Computed values

We ran HSE06 hybrid DFT on Ca2CoSbO6 (P2_1/c) and found that its maximum magnitude of the atomic-sphere moment μ(Co) is 3.11 Bohr magnetons and its maximum magnitude of the atomic-sphere moment μ(O) is 0.14 Bohr magnetons.
We ran HSE06 hybrid DFT on ZnNiFeF6 (P4_2nm) and found that its maximum magnitude of the atomic-sphere moment μ(Fe) is 3.48 Bohr magnetons and its maximum magnitude of the atomic-sphere moment μ(Ni) is 1.76 Bohr magnetons.